DFT-HSE06 predicts that CdSe2Te2Zn3 [Fmm2, no. 42] (remark: doubtful: it includes the strain energy of another functional's geometry) has an energy relative to the composition-weighted average of Cd2TeSe and Zn2TeSe in their P-4m2 forms of 6.115 meV/atom. DFT-HSE06 gives CdSeTeZn [Pmm2, no. 25] (remark: doubtful: it includes the strain energy of another functional's geometry) an energy relative to the composition-weighted average of Cd2TeSe and Zn2TeSe in their P-4m2 forms of 11.65 meV/atom.